Calculated properties

With DFT (r2SCAN), we obtain for LiSmBi2 (P4/nmm) (remark: 4f moments left out) a net magnetic moment μ of 0.00 μB per atom.
With DFT (r2SCAN), we obtain for Zr2Al5Si (C2/m) a net magnetic moment μ of 0.00 μB per atom.
Calculations on HfSn2Se4 (Pbam) with r2SCAN+rVV10 yield a net magnetic moment μ of 0.00 μB per atom.
With r2SCAN+rVV10, we obtain for NaBi3 (Cmmm) a net magnetic moment μ of 0.00 μB per atom.
Calculations on MgGa4Al3 (P4/mmm) with DFT-PBEsol yield a net magnetic moment μ of 0.00 μB per atom.
With PBE0, we obtain for Cd3Zn13O16 (Pmm2) a net magnetic moment μ of 0.00 μB per atom.
With DFT (r2SCAN), we obtain for K3Mo4O12 (Im-3m) a net magnetic moment μ of 0.00 μB per atom.
Calculations on AgMn4O8 (Cm) with DFT (r2SCAN) yield a net magnetic moment μ of 0.08 μB per atom.